DFT-HSE06 predicts that MgMn2Te3 (P4/nmm) has a computed lowest direct bandgap of 2.57 eV.